Task: estimate the PET-MAD-S 1.6 (machine-learned potential) result for In3Ga2AlAs6 [P3m1].
Answer: bulk modulus 61 GPa

Task: estimate the GAM result for Ca₂BiIO₆ [R3].
Answer: bulk modulus 55 GPa